DFT-r2SCAN run on Hf3VSe8, sheet (remark: doubtful) finished: work function = 5.46 eV
DFT-PBEsol run on Rb2SiF6 [Fm-3m], in the K2SiF6 lattice finished: electron effective mass = 0.51 m_e
DFT-PBE run on Hf2PtS5Se, sheet finished: calculated band gap = 1.11 eV
PET-OMAD-S (machine-learned potential) run on Ge2BiSb3Se8 [R3m] (remark: doubtful: it includes the strain energy of another functional's geometry) finished: formation energy = -0.25 eV/atom
MACE-MPA-0 (machine-learned potential) run on BaAu2PbO4 [C2/m], +1.5% biaxial strain parallel to (001), zero out-of-plane strain finished: energy relative to the unstrained cell = 3.328 meV/atom, mean in-plane stress, positive in tension = 1.764 GPa
HSE03 run on LaYV2O6 [P4/mmm] (remark: not the ground state; doubtful) finished: magnetic moment = 0.40 μB/atom
PBE+D3(BJ) run on Mo3SnS6Se2 [P3m1] finished: density = 5.535 g/cm³, mean distance to the nearest neighbour = 2.469 Å, lattice constant a = 3.291 Å, lattice constant c = 24.21 Å, mean distance from the Sn site to its 6 nearest neighbours = 2.521 Å
DFT-PBE run on CdTe [P6_3/mmc] finished: density of states within about 0.2 eV of the Fermi level = 0.218 states/eV per atom, mean Fermi velocity = 4.461 10⁵ m/s
DFT-PBEsol run on In3P2As [P3m1] finished: formation energy = -0.19 eV/atom
LAK run on RuCo4Si10 [R-3m], under uniaxial strain of +3% in the [0001] direction, other dimensions fixed finished: density of states within about 0.4 eV of the Fermi level = 0.338 states/eV per atom
DFT-PBE run on WMo7N8 [P2/m], +1% uniaxial strain parallel to [100] finished: volume = 10.2 Å³/atom
DFT-PBE run on Sc7AlN8 [C2/m] finished: mean distance from the Al site to its 6 nearest neighbours = 2.167 Å